{"formula": "Ca5 Mn1 Se6", "sg": "C2/m", "case": "neutral Ca-site vacancy (site 1 of 3), 36-site supercell", "xc": "DSH", "computed widest gap in the density of states around EF [eV]": 2.484, "net spin magnetic moment per cell [Bohr magnetons]": 13, "largest on-site spin moment [Bohr magnetons]": 4.749}
{"formula": "O4 Sb1 Sc1", "sg": "I4_1md", "case": "neutral Sc-site vacancy, 24-atom supercell, referenced to the pure elements", "xc": "DFT-r2SCAN", "E_f [eV]": 15.28}
{"formula": "Ce4 Rh12 Si1", "sg": "Im-3m", "case": "neutral Rh-site vacancy (12-fold site), 34-atom supercell, referenced to the pure elements", "xc": "DFT-PBEsol", "E_f [eV]": 1.56}
{"formula": "Pd8AuSn2", "sg": "Immm", "case": "(001) surface, 17.9 Å film", "xc": "DFT-HSE06", "density of states N(E) averaged over approximately EF ± 0.2 eV [states/eV per atom]": 0.299}